Q: What does PBEsol give for Sr3Bi2O4Te2 (space group R-3m)?
A: The theoretical smallest direct gap is 1.319 eV.

Q: What does PET-OMat-S (machine-learned potential) give for Na2LiNbS4 (space group P-42m)?
A: The bulk modulus is 10 GPa.

Task: estimate the HSE03 result for Ti6InBi (space group P-6m2).
Answer: density of states within about 0.4 eV of the Fermi level 0.936 states/eV per atom and highest zone-centre vibration of the computed cell 270.9 cm⁻¹

Q: What does LDA give for TlSe-type In0.5Ga0.5Te (under 2 GPa) (remark: without LO-TO splitting)?
A: The highest zone-center phonon is 225 cm⁻¹.

Q: What does r2SCAN+D3(BJ) give for MgAl2Te4 (space group R-3m)?
A: The formation energy is -0.65 eV per atom.

Q: What does PBEsol give for RhF3 (space group R-3c) (remark: doubtful)?
A: The mean electronic relative permittivity is 8.399 and the long-wavelength refractive index (mean over directions) is 2.898.

Q: What does PET-OMAD-S (machine-learned potential) give for Ir2Hg5 (space group C2/m)?
A: The bulk modulus is 97 GPa.

Task: estimate the HSE06 result for BeCd4S2Se3 (space group R3m).
Answer: theoretical band gap 1.68 eV

Task: estimate the LDA result for Al3Ga5C2O8 (space group P1).
Answer: formation energy -1.87 eV per atom

Q: What does HISS give for Mo2RhCu (space group Pmmm)?
A: The theoretical band gap is 0.00 eV.

Q: What does HSE06 give for LaNiO2 (space group P4/mmm) ((100) plane strained biaxially by -2%)?
A: The density of states within about 0.2 eV of the Fermi level is 0.060 states/eV per atom, the spin polarisation near the Fermi level is 67.49 % and the largest spin moment on one atom is 1.000 μB.

Task: estimate the PET-MAD-S 1.6 (machine-learned potential) result for Y2Ag2Te3Se (space group Cm).
Answer: shear modulus (Hill average) 22.50 GPa, Young's modulus (Hill average) 57.98 GPa, highest zone-centre vibration of the computed cell 181.7 cm⁻¹, energy of mixing from YAgSe2 and YAgTe2 in the P-421m structure 4.741 meV/atom, Poisson's ratio (Hill average) 0.289 and longitudinal speed of sound in a polycrystal 3.482 km/s

Q: What does WC give for Ag4IrCu (space group I422)?
A: The density of states within about 0.2 eV of the Fermi level is 0.547 states/eV per atom.

Task: estimate the HSE06 result for Sc3HfCu2 (space group P4/mmm).
Answer: formation energy -0.16 eV per atom

Q: What does PBEsol give for Ti3Ru (space group Immm) ((001) plane strained biaxially by +2%)?
A: The density of states within about 0.2 eV of the Fermi level is 1.121 states/eV per atom, the mean Fermi velocity is 2.640 10⁵ m/s, the energy relative to the unstrained cell is 10.50 meV/atom and the mean in-plane stress, positive in tension is 5.350 GPa.

Q: What does r²SCAN give for TiIrGeSi (space group P4mm)?
A: The volume is 14.4 Å³ per atom.